Computed values

a-In–Ga–Zn–O with cation ratio In:Ga:Zn = 3:2:1, O atom (bonded to 3 In at 2.06 to 2.26 Å), defect-free, quenched sample 8 by r²SCAN with semicore states (remark: such values missed their lab check; a learned potential made the glass; the sign means little, as η is near 1) -> ¹⁷O quadrupolar coupling constant C_Q -5.14 MHz
a-In–Ga–Zn–O with cation ratio In:Ga:Zn = 1:4:1, O atom (bonded to 1 In and 2 Ga; 2.71 Å from the defect) at an O vacancy holding one H (charge -1; as H on metal; the missing O was bonded to 3 Ga; nearest metals Ga at 1.6 Å, Ga at 1.7 Å, Ga at 2.1 Å, Ga at 3.4 Å and Ga at 3.5 Å) by DFT-r2SCAN (remark: such values missed their lab check; a learned potential made the glass; metals trap two of the electrons, and in HSE06 such forms are almost never as stable as charge +1) -> ¹⁷O quadrupolar coupling constant C_Q 3.64 MHz, quadrupolar asymmetry parameter ηQ 0.14
amorphous Ga-Zn-O with Ga:Zn = 2:1, O atom (bonded to 2 Ga and 1 Zn; 2.53 Å from the defect) at an O vacancy (charge +2; the missing O was bonded to 3 Ga; nearest metals Ga at 2.7 Å, Ga at 2.7 Å, Ga at 3.3 Å, Zn at 3.3 Å and Ga at 3.3 Å) by DFT-r2SCAN (remark: such values missed their lab check; a learned potential made the glass) -> ¹⁷O quadrupolar coupling constant C_Q 3.98 MHz, quadrupolar asymmetry parameter ηQ 0.86
a-In–Ga–Zn–O with cation ratio In:Ga:Zn = 2:3:1, O atom (bonded to 1 In, 2 Ga and 1 Zn at 1.87 to 2.32 Å), defect-free, quenched sample 3 by LAK on r²SCAN geometries (remark: such values missed their lab check; a learned potential made the glass) -> ¹⁷O quadrupolar coupling constant C_Q 2.43 MHz
amorphous In-Zn-O with In:Zn = 5:1, O atom (bonded to 4 In; 3.84 Å from the defect) at an O vacancy holding two H (charge 0; as two H on metals; the missing O was bonded to 3 In; nearest metals In at 2.0 Å, In at 2.3 Å, In at 2.5 Å, Zn at 2.9 Å and In at 3.4 Å) by LAK on r²SCAN geometries (remark: such values missed their lab check; a learned potential made the glass) -> ¹⁷O quadrupolar coupling constant C_Q 2.27 MHz
amorphous In-Ga-O with In:Ga = 1:5, O atom (bonded to 3 Ga at 1.85 to 1.86 Å), defect-free, quenched sample 7 by LAK on r²SCAN geometries (remark: such values missed their lab check; a learned potential made the glass) -> ¹⁷O quadrupolar coupling constant C_Q 6.54 MHz
amorphous Ga-Zn-O with Ga:Zn = 1:1, O atom (bonded to 2 Ga and 2 Zn; to 2 Ga and 1 Zn without the defect; 3.93 Å from the defect) at interstitial H (charge +1; as a hydroxyl; nearest metals Ga at 2.4 Å, Ga at 2.4 Å, Zn at 2.5 Å, Zn at 2.6 Å and Zn at 2.9 Å) by HSE06 on r²SCAN geometries (remark: such values missed their lab check; a learned potential made the glass) -> ¹⁷O quadrupolar coupling constant C_Q 2.66 MHz
a-In–Ga–Zn–O with cation ratio In:Ga:Zn = 3:1:1, O atom (bonded to 3 In and 1 Zn; 2.82 Å from the defect) at an O vacancy with one H 2.7 Å away (charge -1; as H on metal; the missing O was bonded to 4 In; the metals nearest to the vacant site are In at 1.9 Å, In at 2.3 Å, In at 2.6 Å, In at 2.7 Å and In at 2.8 Å) by DFT-r2SCAN (remark: such values missed their lab check; a learned potential made the glass; it may ionize in a larger cell; metals trap two of the electrons, and in HSE06 such forms are almost never as stable as charge +1) -> ¹⁷O quadrupolar coupling constant C_Q -1.30 MHz, quadrupolar asymmetry parameter ηQ 0.48